Computed values

NaCu3Te2 (space group R3m) by hybrid DFT (HSE06) -> theoretical band-gap energy 1.01 eV
InGaSb4 (space group Cm, monoclinic), spin-paired calculation by r²SCAN+rVV10 -> crystallographic density Dx 5.97 g cm⁻³, cohesive energy 2.92 eV atom⁻¹, N(EF) 0.048 per eV per atom
LiPd6In2B (space group Fm-3m, cubic) by DFT (r2SCAN) -> total magnetic moment per atom 0.00 μB/atom
Zr2WN4 (space group Fd-3m, cubic) by DFT (r2SCAN) -> total magnetic moment per atom 0.00 μB/atom
Mn2MoSi (space group Fm-3m, cubic), double counting: fixed, bands: r2scan, kelvin: 600 by r²SCAN+DMFT at 600 K with a fixed double counting, paramagnetic -> paramagnetic DMFT band gap 0.0 eV, m*/m_DFT from DMFT 1.20, coefficient of the T-linear electronic heat capacity per formula unit in DMFT 4.4 mJ/(mol K²), largest long-lived local moment along one axis in paramagnetic DMFT 0.10 Bohr magnetons, largest instantaneous local magnetic moment along one axis from DMFT 1.74 Bohr magnetons
Sr2Sb (space group I4/mmm), (101) surface by r²SCAN+rVV10 -> γ_surf 0.61 J/m^2
Hg2ZnSe2Br2 (space group C2, monoclinic) by hybrid DFT (HSE06) -> theoretical band-gap energy 2.25 eV
YRhSb(10-12) surface (space group P63mc, hexagonal) by DFT (r2SCAN) -> γ_surf 0.97 J/m^2